Simulation summary

Ti6NiIn2 [P-62m] | r2SCAN | highest spin moment in any atom-centred sphere: 1.15 μB
CeNi9Si4 [I4/mcm] | r2SCAN | highest spin moment in any atom-centred sphere: 0.75 μB